DFT results

compound	symmetry	case	functional	remark	activation energy for vacancy-mediated diffusion at equilibrium, referenced to the most stable site [eV]
W	Im-3m	dissolved Mo	DFT-r2SCAN	this method missed its lab check on differences between solutes	5.46
Zr	#194	Ag dissolved	PBEsol on r2SCAN geometries	the same calculation in r2SCAN missed its lab check on differences between solutes	2.95